Calculated properties

ScPt5Ge (P4/mmm) was studied in r2SCAN, harmonic, where its lowest optical phonon at Γ (negative if imaginary) by r2SCAN equals 82 cm⁻¹, its highest phonon at Γ without the LO shift by r2SCAN equals 252 cm⁻¹, its lowest phonon among the waves that double the cell (negative if imaginary) by r2SCAN equals 43 cm⁻¹, its most imaginary phonon (negative, or 0 if there is none) by r2SCAN equals 0 cm⁻¹, its top of the phonon spectrum by r2SCAN equals 263 cm⁻¹ and its mean phonon frequency by r2SCAN equals 146 cm⁻¹.
Tm2O2Te (I4/mmm) was studied in r2SCAN, harmonic, where its lowest optical phonon at Γ (negative if imaginary) by r2SCAN equals 60 cm⁻¹, its highest phonon at Γ without the LO shift by r2SCAN equals 547 cm⁻¹, its lowest phonon among the waves that double the cell (negative if imaginary) by r2SCAN equals -54 cm⁻¹, its most imaginary phonon (negative, or 0 if there is none) by r2SCAN equals -54 cm⁻¹ and its top of the phonon spectrum by r2SCAN equals 621 cm⁻¹.
NaBiS2 (I4_1/amd) was studied in r2SCAN, harmonic, where its lowest optical phonon at Γ (negative if imaginary) by r2SCAN equals -99 cm⁻¹, its highest phonon at Γ without the LO shift by r2SCAN equals 226 cm⁻¹, its lowest phonon among the waves that double the cell (negative if imaginary) by r2SCAN equals -96 cm⁻¹, its most imaginary phonon (negative, or 0 if there is none) by r2SCAN equals -99 cm⁻¹ and its top of the phonon spectrum by r2SCAN equals 286 cm⁻¹.
Within r2SCAN+rVV10, harmonic, Sc2Te2Se (R-3m) is found to have a lowest optical phonon at Γ (negative if imaginary) by r2SCAN of 55 cm⁻¹, a highest phonon at Γ without the LO shift by r2SCAN of 271 cm⁻¹, a lowest phonon among the waves that double the cell (negative if imaginary) by r2SCAN of 19 cm⁻¹, a most imaginary phonon (negative, or 0 if there is none) by r2SCAN of 0 cm⁻¹, a top of the phonon spectrum by r2SCAN of 273 cm⁻¹ and a mean phonon frequency by r2SCAN of 143 cm⁻¹.
Within r2SCAN, harmonic, alpha-ThSi2-type LaSi2 is found to have a lowest optical phonon at Γ (negative if imaginary) by r2SCAN of 106 cm⁻¹, a highest phonon at Γ without the LO shift by r2SCAN of 420 cm⁻¹, a lowest phonon among the waves that double the cell (negative if imaginary) by r2SCAN of 63 cm⁻¹, a most imaginary phonon (negative, or 0 if there is none) by r2SCAN of 0 cm⁻¹, a top of the phonon spectrum by r2SCAN of 421 cm⁻¹ and a mean phonon frequency by r2SCAN of 202 cm⁻¹.
Zr3Al (I4/mmm) was studied in r2SCAN, harmonic, where its lowest optical phonon at Γ (negative if imaginary) by r2SCAN equals 126 cm⁻¹, its highest phonon at Γ without the LO shift by r2SCAN equals 267 cm⁻¹, its lowest phonon among the waves that double the cell (negative if imaginary) by r2SCAN equals 82 cm⁻¹, its most imaginary phonon (negative, or 0 if there is none) by r2SCAN equals 0 cm⁻¹, its top of the phonon spectrum by r2SCAN equals 273 cm⁻¹ and its mean phonon frequency by r2SCAN equals 165 cm⁻¹.
BaCu4Se3 (Cmcm) was studied in r2SCAN, harmonic, where its lowest optical phonon at Γ (negative if imaginary) by r2SCAN equals 26 cm⁻¹, its highest phonon at Γ without the LO shift by r2SCAN equals 224 cm⁻¹, its lowest phonon among the waves that double the cell (negative if imaginary) by r2SCAN equals 19 cm⁻¹, its most imaginary phonon (negative, or 0 if there is none) by r2SCAN equals 0 cm⁻¹, its top of the phonon spectrum by r2SCAN equals 230 cm⁻¹ and its mean phonon frequency by r2SCAN equals 115 cm⁻¹.
CaYNi4 (F-43m) was studied in r2SCAN, harmonic, where its lowest optical phonon at Γ (negative if imaginary) by r2SCAN equals 140 cm⁻¹, its highest phonon at Γ without the LO shift by r2SCAN equals 244 cm⁻¹, its lowest phonon among the waves that double the cell (negative if imaginary) by r2SCAN equals 84 cm⁻¹, its most imaginary phonon (negative, or 0 if there is none) by r2SCAN equals 0 cm⁻¹, its top of the phonon spectrum by r2SCAN equals 244 cm⁻¹ and its mean phonon frequency by r2SCAN equals 167 cm⁻¹.
Ca2MgMoO6 (P21/c) was studied in r2SCAN, harmonic, where its lowest optical phonon at Γ (negative if imaginary) by r2SCAN equals 106 cm⁻¹, its highest phonon at Γ without the LO shift by r2SCAN equals 801 cm⁻¹, its lowest phonon among the waves that double the cell (negative if imaginary) by r2SCAN equals 85 cm⁻¹, its most imaginary phonon (negative, or 0 if there is none) by r2SCAN equals 0 cm⁻¹, its top of the phonon spectrum by r2SCAN equals 802 cm⁻¹ and its mean phonon frequency by r2SCAN equals 358 cm⁻¹.
Within r2SCAN, harmonic, FeCoSi (Pnma) is found to have a lowest optical phonon at Γ (negative if imaginary) by r2SCAN of -15 cm⁻¹, a highest phonon at Γ without the LO shift by r2SCAN of 411 cm⁻¹, a lowest phonon among the waves that double the cell (negative if imaginary) by r2SCAN of 33 cm⁻¹, a most imaginary phonon (negative, or 0 if there is none) by r2SCAN of -15 cm⁻¹ and a top of the phonon spectrum by r2SCAN of 411 cm⁻¹.
Within r2SCAN+rVV10, harmonic, Na3Ba2Th3F18 (Im-3m) is found to have a lowest optical phonon at Γ (negative if imaginary) by r2SCAN of 26 cm⁻¹, a highest phonon at Γ without the LO shift by r2SCAN of 486 cm⁻¹, a lowest phonon among the waves that double the cell (negative if imaginary) by r2SCAN of 30 cm⁻¹, a most imaginary phonon (negative, or 0 if there is none) by r2SCAN of 0 cm⁻¹, a top of the phonon spectrum by r2SCAN of 486 cm⁻¹ and a mean phonon frequency by r2SCAN of 217 cm⁻¹.
VW (Pm-3m) was studied in r2SCAN, harmonic, where its lowest optical phonon at Γ (negative if imaginary) by r2SCAN equals 286 cm⁻¹, its highest phonon at Γ without the LO shift by r2SCAN equals 286 cm⁻¹, its lowest phonon among the waves that double the cell (negative if imaginary) by r2SCAN equals 110 cm⁻¹, its most imaginary phonon (negative, or 0 if there is none) by r2SCAN equals 0 cm⁻¹, its top of the phonon spectrum by r2SCAN equals 331 cm⁻¹ and its mean phonon frequency by r2SCAN equals 205 cm⁻¹.